According to transition-state theory on optB88-vdW//r²SCAN+rVV10, the reaction Hf(NO3)4 → HfN4O12* (with its ring open) at a full inhibitor layer of butanethiol (bound by BuSH → C4H9S* + ½ H2; 6.1 per nm²) on bare (111) face of copper (lateral cell area 1.48 nm², under 10 Pa of gas) (remark: not checked against measurements; a higher saddle may lie on the way; a product has no bond to the surface, and might desorb; a surface atom is drawn up, over an unknown barrier; an unconfirmed saddle; with estimated vibrations) has a log10 of the back-reaction rate constant in s⁻¹ at 250 °C of -1.1.